A (0 0 1)-oriented surface of tetragonal Sr$_2$PtTiO$_6$ (I4/m, tetragonal) was studied in DFT-r2SCAN (remark: may be polar), where its surface formation energy equals 1.39 J m-2.

A (2 0 1)-oriented surface of monoclinic Y$_{12}$Bi$_3$SbO$_{28}$ (C2/m, monoclinic) was studied in DFT-r2SCAN, where its surface formation energy equals 1.06 J m-2.

A (2 2 1)-oriented surface of tetragonal Ho$_2$CdGe$_2$ (P4/mbm, tetragonal) was studied in DFT-r2SCAN, where its surface formation energy equals 1.23 J m-2.

Within DFT-r2SCAN, the (112) surface of Fe3Co3Ge2 (Pmmm) is found to have a surface formation energy of 1.79 J m-2.

A (4 0 -1)-oriented surface of monoclinic Lu$_{12}$NbSb$_3$O$_{28}$ (C2/m, monoclinic) was studied in DFT-r2SCAN, where its surface formation energy equals 1.20 J m-2.

Within DFT-r2SCAN, a (1 5 1)-oriented surface of orthorhombic CaLaGe$_3$ (Cmcm, orthorhombic) is found to have a surface formation energy of 0.58 J m-2.

A (2 1 0)-oriented surface of cubic OsAl (Pm-3m, cubic) was studied in r²SCAN+rVV10, where its surface formation energy equals 3.15 J m-2.

A (1 1 1)-oriented surface of orthorhombic TaMo (Cmmm, orthorhombic) was studied in DFT-r2SCAN, where its surface formation energy equals 2.85 J m-2.